Calculated properties

| Formula | Symmetry | System | Theory | Remark | Result |
|---|---|---|---|---|---|
| O8TaTi2V | Pmm2 | strained +4.5% in shear between [100] and [001] | WC | - | net magnetic moment μ 0.13 μB/atom |
| Al2As3In | P3m1 | [0001] axis strained uniaxially by +2.4% | SevenNet-l3i5 (machine-learned potential) | without LO-TO splitting | highest phonon wavenumber at q = 0 (without LO–TO splitting) 331 1/cm |
| ordered Mg0.5Zn0.5O | R3m | at a pressure of 3 GPa | rigid-ion Morse (force field) | - | mean atomic volume 11.6 Å³ per atom |
| CCo2Zn | Fm-3m | - | MACE-MPA-0 (machine-learned potential) | - | formation energy per atom 0.82 eV atom⁻¹ |
| Bi2YScO6 | P3m1 | - | SevenNet-l3i5 (machine-learned potential) | without LO-TO splitting | highest phonon wavenumber at q = 0 (without LO–TO splitting) 514 1/cm |
| O5TiW | I4mm | - | DFT-PBEsol | - | D_calc 4.255 g/cm³; avg. NN distance rNN 1.849 angstrom; unit-cell parameter a 5.132 angstrom; c lattice constant 9.239 angstrom; mean distance d_avg of the 5 nearest atoms from the Ti site 1.882 angstrom |
| ordered ZnTe0.5S0.25Se0.25 | Amm2 | at a pressure of 4 GPa | DFT-PBEsol | - | mean atomic volume 22.8 Å³ per atom |
| ordered CuS0.5Se0.5 | P-6m2 | - | DFT-PBEsol | - | D_calc 6.479 g/cm³; avg. NN distance rNN 2.476 angstrom; unit-cell parameter a 3.665 angstrom; c lattice constant 5.247 angstrom; mean distance d_avg of the 8 nearest atoms from the Cu site 2.523 angstrom |
| IrMn6Pt | P-6m2 | biaxial ε∥ = +0.5%, (0001) plane | DFT-PBE | - | unit-cell parameter a 5.224 angstrom; c lattice constant 4.028 angstrom; D_calc 12.51 g/cm³; avg. NN distance rNN 2.438 angstrom; shortest center-to-vertex distance in the Ir coordination polyhedron 2.593 angstrom; maximum distance from Ir to its first-shell neighbors 2.615 angstrom |
| beta-N4Sn3 | - | [0001] axis strained uniaxially by +0.75% | DFT-PBE | - | mean strain normal to the load axis -0.207 % |
| MgPbSeTe | R3m | - | DFT-PBEsol | - | calculated minimum direct band gap 0.900 eV |
| ordered KTa0.5Nb0.5O3 | P4mm | [100] axis strained uniaxially by -0.75% | DFT-PBE | doubtful | electron effective mass m* 0.42 m0 |